hexagonal FePdS2 in P-6m2, #187 by PBEsol -> longitudinal acoustic velocity (polycrystalline average) 4.999 km s⁻¹, transverse sound velocity v_t of the polycrystalline aggregate 2.409 km s⁻¹, Debye temperature Θ_D from the average sound velocity 329.4 K